{"formula": "amorphous GeS2 network", "case": "one CO2 molecule, at rest in the deepest energy well of a single cell, centered 2.73 Å from the closest atom of the undisturbed matrix, with a closest contact of 2.97 Å between O and S", "xc": "r²SCAN+rVV10", "remark": "a learned potential made the glass", "sum of the net Bader charges of the molecule's atoms [e]": -0.07, "maximum intramolecular bond distance [Å]": 1.170, "max. atomic displ. (host atoms) [Å]": 0.38, "glass strain energy [eV]": 0.11}
{"formula": "amorphous TiSi2O6 network", "case": "one triplet O2 molecule, at one cell's bottleneck, in a ring of 1 Ti, 7 Si and 8 O atoms, centred 1.69 Å from the nearest atom of the undisturbed glass, closest contact O to O 2.51 Å, at the transition state", "xc": "r²SCAN+rVV10", "remark": "a learned potential made the glass; the search can miss sites where the gas takes an electron or reacts", "sum of the net Bader charges of the molecule's atoms [e]": -0.05, "molecular spin population as a fraction of that of the isolated molecule": 0.98, "bond length r of the molecule [Å]": 1.226, "max. atomic displ. (host atoms) [Å]": 1.02, "glass strain energy [eV]": 0.28}